DFT results

Fe6PdNi5 in Cmmm, (010) surface, 5.3 Å film; r2SCAN; DOS within ~0.2 eV of E_F: 0.887 states/eV per atom; spin polarization near the Fermi level: -62.76 %; maximum local spin moment: 3.285 μB
hexagonal SnGa5Sr3Ba2 in P-6m2, As-for-Sn substitution, substitution level 1/4; r2SCAN+SOC (remark: doubtful: it includes the strain energy of another functional's geometry); ΔE_sub: -0.7 eV
L12 Ni3Ge, Mo-for-Ge substitution, 11.1% Mo doping; r2SCAN; unit cell dimension a: 3.540 angstrom; average distance from the impurity site to the 12 nearest atoms: 2.498 angstrom; relative change in volume per atom: 0.614 %
tetragonal Pd4Si(101) surface in P4/nbm, t_film = 9.1 Å; r2SCAN; DOS within ~0.2 eV of E_F: 0.392 states/eV per atom
triclinic Se3S5 in P1; rev-vdW-DF2; mixing energy relative to Se and S in the C2221 structure: 24.96 meV/atom
δ-SnAu in P63/mmc, Ta-for-Sn substitution, substitution level 1/16; mBEEF; DOS within ~0.4 eV of E_F: 0.389 states/eV per atom
MnFeGe in Pnma, (100) surface, 12.8 Å film; vdW-DF-cx; magnetic moment: 1.7 Bohr magnetons per atom
orthorhombic InSrP(100) surface in Pnma, t_film = 14.8 Å; SCAN+rVV10; calculated band gap: 0.0 eV